β-Si3N4 (0001) facet functionalized with OH at 6.0/nm² and NH at 6.0/nm², N atom (in C10H31N5Ta, which has no bond to the surface; bonded to 2 C and Ta; one of 4 alike) of reacted Ta(NMe2)5 (turned into C10H31N5Ta (with H from the slab, with no bond to the surface)), at a coverage of 0.67/nm² / r²SCAN+rVV10 (remark: the surface is metastable, as it has a lower form; other products may be lower) / length of the shortest nitrogen–carbon bond 1.45 Å / longest N–C bond length 1.46 Å / N-Ta bond distance 1.96 Å / height h above the top non-H atom of the adsorbate-free slab 3.8 Å